Simulation summary

With vdW-DF-cx, we obtain for a (010)-oriented surface of Sr3Cu2O5 (Immm) (3.9 Å thick) an electron affinity of 3.36 eV.

Calculations on a (010)-oriented surface of In5N2AsSb2 (Cm) (4.0 Å thick) with DFT (r2SCAN) yield an electron affinity of 3.57 eV.

With DFT (PBEsol), we obtain for a (100)-oriented surface of K2CuNbS4 (Fddd) (5.5 Å thick) an electron affinity of 3.72 eV.

With DFT (r2SCAN), we obtain for a (11-20)-oriented surface of RuTlF6 (R-3m) (15.5 Å thick) an electron affinity of 6.83 eV.

With HSEsol, we obtain for a two-dimensional structure of Hf3S4Se2 (P31m) (2-layer slab) (remark: doubtful) an electron affinity of 4.93 eV.

Calculations on the (001) surface of YCuS2 (P212121) (18.5 Å film) with DFT (LDA) yield an electron affinity of 4.61 eV.

Calculations on a two-dimensional structure of MgPb2I6 (C2/m) (3-layer slab) with SCAN+rVV10 yield an electron affinity of 3.61 eV.

With DFT (r2SCAN), we obtain for a neutral S vacancy (next to 1 As and 2 In) in a sheet of InAsS3 (20-site supercell) (remark: doubtful) an electron affinity of 4.56 eV.

Calculations on a (010)-oriented surface of YCuSTe (P2_1/c) (3.7 Å thick) with HISS+SOC yield an electron affinity of 2.28 eV.

Calculations on a two-dimensional structure of In2SeS (Imm2) (1-layer-thick film) with PBEsol+D3(BJ) yield an electron affinity of 4.34 eV.

Calculations on a (11-20)-oriented surface of YLuO3 (R3c) (11.4 Å thick) with MS-PBEl yield an electron affinity of 1.84 eV.

With hybrid DFT (HSE06), we obtain for a (010)-oriented surface of Rb2WF4Cl2 (C2/m) (6.2 Å thick) (remark: doubtful: this k-mesh is coarse for a metal) an electron affinity of 2.04 eV.

Calculations on a (010)-oriented surface of InGaAs2 (Pmc2_1) (21.6 Å thick) with DFT (r2SCAN) yield an electron affinity of 4.26 eV.

Calculations on a (010)-oriented surface of K2VCl3F (Immm) (12.2 Å thick) with LDA+U (remark: not the ground state) yield an electron affinity of 2.06 eV.

Calculations on a (001)-oriented surface of gallium tantalate (C2/m) (6.4 Å thick) with hybrid DFT (HSE06) yield an electron affinity of 2.39 eV.

With DFT (r2SCAN), we obtain for a sheet of Sb4Se3Te3 (remark: doubtful) an electron affinity of 4.57 eV.